Computed values

[HSE06 on r²SCAN+rVV10 geometries] wurtzite GaN with Gd on 16.7% of the cation sites, (0001) film at -3% biaxial strain, one quasi-random Ga40Gd8N48 cell, uniform polarization reversal through the layered hexagonal structure (remark: 4f levels left out): calculated band gap (at the transition state) = 2.26 eV
[DFT (LDA)] Ca-doped monoclinic ZrO2 (P21/c) with Ca on 9.38% of cation sites and charge-compensating vacancies on 4.69% of O sites, fully relaxed Zr29Ca3O61 supercell, one special quasi-random structure (remark: not checked against measurements): calculated band gap (counting any defect levels) = 3.57 eV